Simulation summary

Calculations on the reaction [C4H7O2]* + MoCl5 → Cl* + [C4H7O2]MoCl4* at a full inhibitor layer of butanoic acid (bound by nPrCOOH → C4H7O2* + ½ H2; 5.6 per nm²) on bare TiN(100) slab (1.78 nm² periodic slab model) with rev-vdW-DF2//r2SCAN+rVV10 (remark: not checked against measurements; from a constrained structure, not a true saddle) yield a transition-state energy (relative to the separated reactants) of 2.51 eV.

Calculations on the reaction Hf(NMe2)4 → HfC8H24N4(H)* (in which the surface's O-H bond parts, with what it took from the surface in brackets; Hf(NMe2)4 = tetrakis(dimethylamido)hafnium) on aminated monoclinic HfO2(001), with 3.8 bridging NH2 and 3.8 bridging OH per nm² (1.06 nm² cell) with HSE06-D3(BJ)//r2SCAN+rVV10 (remark: not checked against measurements; the slab has a lower form) yield a reaction energy (from the separated reactants to the adsorbed products, with the surface annealed) of -2.11 eV.

Calculations on tetraisopropoxohafnium adsorbed on a full inhibitor layer of (dimethylamino)trimethylsilane (bound by SiMe3(NMe2) → SiC5H14N* + ½ H2; 1.9 per nm²) on bare ruthenium(0001) (1.57 nm² periodic slab model) with optB88-vdW//r2SCAN+rVV10 (remark: not checked against measurements) yield a molecular adsorption energy (negative if bound) of -1.11 eV.

With transition-state theory on optB88-vdW//r2SCAN+rVV10, we obtain for the reaction [C5H4N]* + Ru(PhEt)(Et-chd) → [C5H4N]Ru(PhEt)* + Et-chd (Ru(PhEt)(Et-chd) = (1-ethyl-1,4-cyclohexadiene)(ethylbenzene)ruthenium) at a full inhibitor layer of pyridine (bound by pyridine → C5H4N* + ½ H2; 4.7 per nm²) on bare Cu(111) (1.48 nm² cell, gas at 10 Pa) (remark: not checked against measurements; a surface atom is drawn up, over an unknown barrier; from a constrained structure, not a true saddle; with estimated vibrations) a Arrhenius activation energy of the reaction from the adsorbed state (250 °C) of 3.22 eV, a log10 of the rate constant of the reaction from the adsorbed state in s⁻¹ (250 °C) of -15.1 and a log10 of the reaction probability per collision (250 °C) of -26.6.

With transition-state theory on optB88-vdW//r2SCAN+rVV10, we obtain for the reaction [C2H5O]* + Mo(cht)(CO)3 → [C2H5O]Mo(cht)(CO)2* + CO (Mo(cht)(CO)3 = tricarbonyl(cycloheptatriene)molybdenum) at a full inhibitor layer of ethanol (bound by EtOH → C2H5O* + ½ H2; 6.7 per nm²) on bare tungsten(110) (1.48 nm² supercell, gas pressure 10 Pa) (remark: not checked against measurements; from a constrained structure, not a true saddle; with estimated vibrations) a log10 of the rate constant of the reaction from the adsorbed state in s⁻¹ (250 °C) of -34.8.

With r2SCAN+rVV10, we obtain for the reaction Ru(tmm)(CO)3 → Ru(tmm)(CO)2* + CO (Ru(tmm)(CO)3 = tricarbonyl(trimethylenemethane)ruthenium) at a full inhibitor layer of (dimethylamino)trimethylsilane (bound by SiMe3(NMe2) → SiC4H12N* + CH3*; 0.9 per nm²) on bare amorphous Al$_{2}$O$_{3}$ surface (1.11 nm² periodic slab model) (remark: an unconfirmed saddle; one patch of a glass that a learned potential made) a reacting Ru-O distance at the transition state of 2.70 Å and a reacting Ru-C distance at the transition state of 2.78 Å.

With transition-state theory on rev-vdW-DF2//r2SCAN+rVV10, we obtain for the reaction O-H* + RuCpEt(CO)2 → O-RuEt(CO)2* + CpH (RuCpEt(CO)2 = dicarbonyl(cyclopentadienyl)(ethyl)ruthenium) at a full inhibitor layer of acetic acid (bound by AcOH + OH* → C2H3O2* + H2O; 3.4 per nm²), less one molecule per cell, on OH-terminated amorphous SiO$_{2}$ (4.1 OH nm⁻²) (1.45 nm² supercell, gas pressure 10 Pa) (remark: not checked against measurements; one patch of a glass that a learned potential made; the slab has a lower form; with estimated vibrations) a log10 of the net rate per site in s⁻¹, ignoring competing reactions (150 °C) of -11.6, a log10 of the net rate per site in s⁻¹, ignoring competing reactions (250 °C) of -9.7 and a log10 of the net rate per site in s⁻¹, ignoring competing reactions (350 °C) of -8.4.

Calculations on the reaction C2H2N3* + H2O → triazole + OH* at a full inhibitor layer of 1,2,4-triazole (bound by triazole + NH2* → C2H2N3* + NH3; 3.4 per nm²) on a-Si$_{3}$N$_{4}$ surface bearing 4.3 NH$_{2}$ groups and 4.3 NH groups per nm² (1.16 nm² periodic slab model) with ωB97M-V//r2SCAN+rVV10 (remark: r2SCAN+rVV10 missed its lab check on layers' densities and losses; a higher saddle may lie on the way; a lower path may exist; its edge-sharing tetrahedra may be unusually reactive; one patch of a glass that a learned potential made; the slab has a lower form) yield an activation barrier (from the adsorbed state) of 2.46 eV and a transition-state energy (relative to the separated reactants) of 1.67 eV.

With transition-state theory on optB88-vdW//r2SCAN+rVV10, we obtain for the reaction Hf(NMe2)4 → C8H23HfN4* + H* (by C-H scission, on the surface's metal atoms; Hf(NMe2)4 = tetrakis(dimethylamido)hafnium) at a full inhibitor layer of butanethiol (bound by BuSH → C4H9S* + ½ H2; 5.0 per nm²) on Mo(110), with half a layer of O in threefold hollows (2×1) (1.82 nm² cell, gas at 10 Pa) (remark: not checked against measurements; a higher saddle may lie on the way; an unconfirmed saddle; its electronic state is in doubt; with estimated vibrations) a log10 of the rate constant of the reaction from the adsorbed state in s⁻¹ (250 °C) of -27.9.

Calculations on the reaction O-H* + MoCl5 → O-MoCl4* + HCl at a full inhibitor layer of acetic acid (bound by AcOH + OH* → C2H3O2* + H2O; 3.4 per nm²) on amorphous WO$_{3}$ with 4.1 OH/nm² (model of the native oxide on W) (1.46 nm² supercell, gas pressure 10 Pa) with transition-state theory on rev-vdW-DF2//r2SCAN+rVV10 (remark: not checked against measurements; a product has no bond to the surface, and might desorb; a surface atom is drawn up, over an unknown barrier; may be too low, as electrons probably enter the slab's coarsely sampled conduction band; one patch of a glass that a learned potential made; with estimated vibrations) yield a Arrhenius activation energy of desorption of the gaseous product (400 °C) of 0.25 eV and a log10 of the rate constant of desorption of the gaseous product in s⁻¹ (400 °C) of 12.8.

With transition-state theory on optB88-vdW//r2SCAN+rVV10, we obtain for the reaction C6H11* + H2O → C6H12O + H* at a full inhibitor layer of 3-hexyne (bound by hexyne + H* → C6H11*; 2.7 per nm²) on amorphous MoO3 with 4.1 OH per nm² (a model of molybdenum's native oxide) (1.46 nm² cell, gas at 10 Pa) (remark: r2SCAN+rVV10 missed its lab check on layers' densities and losses; a higher saddle may lie on the way; an unconfirmed saddle; one patch of a glass that a learned potential made; with estimated vibrations) a log10 of the rate constant of the reaction from the adsorbed state in s⁻¹ (250 °C) of -3.5.